Calculated properties

According to r2SCAN with HSE06 band edges, the v_O defect in tetragonal scheelite VBiO₄ (remark: further charges may be stable) has a (1+/2+) double donor level above the valence band of 2.50 eV and a (1+/2+) double donor level below the conduction band of 0.79 eV.
According to r2SCAN with HSE06 band edges, In on Sn's site in half-Heusler ZrNiSn (F-43m) has a (1-/0) acceptor level above the valence band of 0.03 eV and a (1-/0) acceptor level below the conduction band of 0.55 eV.
At the r2SCAN+rVV10 with HSE06 band edges level, the V_S defect in orthorhombic ScCuSb₂S₅ (#36) (site 4a at 0 0.15 0.43) (remark: further charges may be stable) shows a (0/2+) transition level above the valence band of 0.70 eV and a (0/2+) transition level below the conduction band of 0.87 eV.
According to r2SCAN+rVV10 with HSE06 band edges, the Tm_Cs defect in orthorhombic ZnTmCsTe₃ (#63) (remark: further charges may be stable; 4f levels left out) has a (1+/2+) double donor level above the valence band of 1.23 eV, a (1+/2+) double donor level below the conduction band of 0.85 eV, a (0/1+) donor level above the valence band of 1.59 eV and a (0/1+) donor level below the conduction band of 0.49 eV.